GGA-PBEsol gives RuFe2Pt (P4/mmm) (+1.6% uniaxial strain along [110]) a mean strain normal to the load axis of -0.406 %. r2SCAN meta-GGA predicts that TiNbAlC (P-3m1) (+2.4% uniaxial strain along [0001]) has a mean strain normal to the load axis of -0.460 %. GGA-PBE gives LiFeC2O6 (R32) (-0.75% uniaxial strain along [0001]) a mean strain normal to the load axis of 0.071 %. GGA-PBE gives LaGdO2S (P3m1) (+1.5% uniaxial strain along [11-20]) a mean strain normal to the load axis of -0.458 %. GGA-PBE gives Pb2SnTiO6 (R3m) (-1.6% uniaxial strain along [0001]) a mean strain normal to the load axis of 0.316 %. r2SCAN+rVV10 gives SnPd4Te5Se5 (P3m1) (-1.5% uniaxial strain along [1-100]) a mean strain normal to the load axis of 0.686 %. r2SCAN meta-GGA predicts that Ti2HfCN2 (I4/mmm) (-4.5% uniaxial strain along [001]) has a mean strain normal to the load axis of 0.897 %. GGA-PBEsol gives AuCu2I3 (P3m1) (-1.2% uniaxial strain along [11-20]) a mean strain normal to the load axis of 0.440 %. GGA-PBEsol predicts that HfTiZr2O8 (P-42m) (-1% uniaxial strain along [001]) has a mean strain normal to the load axis of 0.285 %. GGA-PBE predicts that tetragonal PbTiO3 (P4mm) (+1.2% uniaxial strain along [001]) has a mean strain normal to the load axis of -0.217 %. rVV10 gives WMo3Se2Te6 (P3m1) (+1.5% uniaxial strain along [0001]) a mean strain normal to the load axis of -0.119 %. GGA-PBEsol predicts that YLuO3 (P63/mmc) (-3.6% uniaxial strain along [0001]) has a mean strain normal to the load axis of 0.878 %. GGA-PBEsol predicts that Fe3PtNi4 (P4/mmm) (+1% uniaxial strain along [001]) has a mean strain normal to the load axis of -0.396 %. GGA-PBE gives HfNbO4 (P-4m2) (-3.6% uniaxial strain along [110]) a mean strain normal to the load axis of 1.153 %. GGA-PBE gives NaAuTe (P63/mmc) (-0.5% uniaxial strain along [0001]) a mean strain normal to the load axis of 0.032 %. GGA-PBE predicts that Ag7In3 (P3m1) (+1.6% uniaxial strain along [0001]) (remark: doubtful: the k-mesh, or the interpolation on it, may be too coarse) has a mean strain normal to the load axis of -0.491 %.